Simulation summary

amorphous SiO₂ surface carrying 4.1 × 10¹⁴ OH/cm², band of the antisymmetric C-H stretch of CH3 bonded to C (4 modes per cell) at the reacting site before the step O-H* + (O)2Hf(NEtMe)2* → (O)3Hf(NEtMe)* + HNEtMe (earlier: Hf(NEtMe)4 binds at O-H and loses NEtMe as HNEtMe, then the grafted group loses NEtMe as HNEtMe to another O-H), 1.5 nm² supercell by rev-vdW-DF2 (remark: such values missed their lab check in r2SCAN+rVV10; one small patch, and a learned potential made the glass) -> harmonic band position averaged over modes with intensities as weights 3014 1/cm